Computed values

rhombohedral Nb1 S1 Te1 (R3m, no. 160) by r2SCAN → volume 24.2 Å³/atom